Formula  System  Theory  Shortest bond length from Ge to the ligand's alcohol O [Å]  Longest bond length from Ge to the ligand's alcohol O [Å]  Shortest bond length from Ge to hydroxide [Å]  Longest bond length from Ge to hydroxide [Å]
Ge(C₂H₄O₂)(OH)₄²⁻ (aq)  octahedral, singlet, ligand bound by 2 alcohol O; ligand, in any protonation state: ethylene glycol  B3LYP-D4/C-PCM with no outer waters  1.932  1.944  1.904  1.926